Calculated properties

Ba2Sr2Au4AsP3 (space group C2)
functional: HSE06
density of states within about 0.4 eV of the Fermi level: 0.124 states/eV per atom
energy of mixing from BaSrAu2P2 and BaSrAu2As2 in the I-4m2 structure: 2.032 meV/atom

hexagonal MoTe<sub>2</sub> (molybdenum telluride) (space group P-6m2, hexagonal), 2D slab, 2 layers
functional: HSE06
electron effective mass: 0.51 m_e

rhombohedral In<sub>2</sub>Ga<sub>4</sub>AlAs<sub>7</sub> (indium gallium aluminum arsenide) (space group R3m, rhombohedral), neutral Al-on-Ga antisite (site 1 of 4), 56-atom cell
functional: evGW0@r2SCAN
calculated widest gap near the Fermi level: 0.978 eV
calculated gap between filled and empty levels: 0.978 eV

orthorhombic SrCO<sub>3</sub> (space group Imm2, orthorhombic), Si-for-C substitution, 1 in 8
functional: r²SCAN
calculated widest gap near the Fermi level: 4.082 eV
calculated gap between filled and empty levels: 4.082 eV

cubic Cu (space group Fm-3m, cubic), substitutional vanadium, 6.25% V
functional: r²SCAN
lattice constant a: 3.603 Å
mean distance from the doped site to its 12 nearest neighbours: 2.568 Å
change in volume per atom: 2.336 %

Cs2PdCuCl6 (space group I4/mmm), S substituting for Cl (next to 1 Cu), 1 in 24
functional: r²SCAN
density of states within about 0.4 eV of the Fermi level: 0.344 states/eV per atom

Mg2YSi2 (space group P2/m)
functional: HSE06
density of states within about 0.4 eV of the Fermi level: 0.260 states/eV per atom

cubic Ti-Co-Cu compound Ti<sub>2</sub>CoCu(110) slab (space group Fm-3m, cubic), 8.4 Å film
functional: r²SCAN
surface energy: 1.8 J/m2